{"compound": "CsBr₂(110)", "space_group": "I4/mmm", "system": "10.3 Å thick film", "method": "MS1", "ionisation energy [eV]": 5.76}
{"compound": "ordered Mg₀.₅Zn₀.₅S(112̄0)", "space_group": "P3m1", "system": "7.8 Å thick film", "method": "PBEsol", "ionisation energy [eV]": 6.30}
{"compound": "Ag₄SiSe₄(010)", "space_group": "Cm", "system": "13.2 Å thick film", "method": "HISS", "ionisation energy [eV]": 6.29}
{"compound": "LiPdH", "space_group": "P4/mmm", "system": "(110) surface, 3.9 Å film", "method": "HSE06", "ionisation energy [eV]": 4.73}
{"compound": "NaLiZnO2", "space_group": "C2/m", "system": "(100) surface, 15.8 Å film", "method": "HSE06", "ionisation energy [eV]": 5.00}
{"compound": "ordered InP₀.₅Sb₀.₅(110)", "space_group": "I4̄2d", "system": "8.8 Å thick film", "method": "HSE06", "ionisation energy [eV]": 5.26}
{"compound": "rubidium trichlorostannate (RbSnCl₃)", "space_group": "P2₁/m", "system": "(100) surface, 11.0 Å thick film", "method": "HSEsol", "ionisation energy [eV]": 6.58}
{"compound": "Sr₂GeAsSb(100)", "space_group": "P1̄", "system": "13.5 Å thick film", "method": "HISS+SOC", "remark": "doubtful: this k-mesh is coarse for a metal", "ionisation energy [eV]": 3.83}
{"compound": "Rb₃K₂AgSb₂(112̄0)", "space_group": "R3̄m", "system": "9.1 Å thick film", "method": "HSE06", "ionisation energy [eV]": 2.86}
{"compound": "In₂Po₅", "system": "nanosheet", "method": "BEEF-vdW", "ionisation energy [eV]": 4.79}
{"compound": "Ba₂SnTe₃(001)", "space_group": "C2/c", "system": "18.1 Å thick film", "method": "HISS", "ionisation energy [eV]": 4.34}
{"compound": "NaIrS₂(101̄0)", "space_group": "P3̄m1", "system": "15.7 Å thick film", "method": "LDA", "ionisation energy [eV]": 4.69}
{"compound": "Pb2O3", "system": "(001) film, about 9 Å thick, with Sn for the outermost Pb", "method": "r2SCAN", "ionisation energy [eV]": 5.58}
{"compound": "ScCuO₂", "system": "(112̄0) surface slab, approx. thickness 10 Å, Al instead of the outermost Sc", "method": "optPBE-vdW", "ionisation energy [eV]": 5.44}
{"compound": "In5As2Sb3", "space_group": "Imm2", "system": "(010) surface, 11.2 Å film", "method": "r2SCAN", "ionisation energy [eV]": 4.90}
{"compound": "RbBa2TaO5", "space_group": "Immm", "system": "(010) surface, 12.9 Å film", "method": "HSE06", "ionisation energy [eV]": 5.48}
{"compound": "ZnTe", "space_group": "P42/mnm", "system": "(100) surface, 18.5 Å film", "method": "r2SCAN+SOC", "ionisation energy [eV]": 5.32, "observed": "ZnTe (F-43m): ionisation energy 5.79 eV"}
{"compound": "ordered CdSe₀.₄Te₀.₆(100)", "space_group": "Imm2", "system": "4.5 Å thick film", "method": "PBEsol+D3(BJ)", "ionisation energy [eV]": 5.62}
{"compound": "ordered In₀.₅Al₀.₅Se(001)", "space_group": "C2/c", "system": "7.4 Å thick film", "method": "PBEsol", "ionisation energy [eV]": 4.76}
{"compound": "MgHg2Zn2Te5", "space_group": "R3m", "system": "(11-20) surface, 4.5 Å film", "method": "AM05", "ionisation energy [eV]": 5.39}
{"compound": "Cd2HgS2Se", "space_group": "Cmc21", "system": "(100) surface, 12.6 Å film", "method": "vdW-DF3-opt2", "ionisation energy [eV]": 5.87}
{"compound": "chromium thiochloride (CrSCl)", "space_group": "P3m1", "system": "nanosheet, 3 layers thick", "method": "HSE06", "remark": "doubtful", "ionisation energy [eV]": 7.86}
{"compound": "RbZnP(112̄0)", "space_group": "P6̄m2", "system": "12.2 Å thick film", "method": "HISS+SOC", "ionisation energy [eV]": 3.96}
{"compound": "RbBeF₃(001)", "space_group": "P2₁2₁2₁", "system": "12.5 Å thick film", "method": "PBEsol", "ionisation energy [eV]": 7.35}